DFT results

With HSE, we obtain for ZnLa3SrLiSb2O12 [Pc, No. 7] a theoretical smallest direct gap of 5.03 eV and a theoretical SOC-corrected band gap of 5.02 eV.

With r²SCAN, we obtain for the hafnium aluminum carbide Hf5Al3C [P63/mcm, No. 193] a G-modulus of 82 GPa and a Young's modulus E of 202 GPa.

Calculations on In6Sc9NaK2Se18 [Cmcm, No. 63] with r²SCAN yield a net spin moment of 0.0 μB per atom.

Calculations on the (10-13) face of terbium cobalt phosphide TbCoP [P63/mmc, No. 194] (without spin polarization) with r²SCAN yield a WF of 3.3 eV.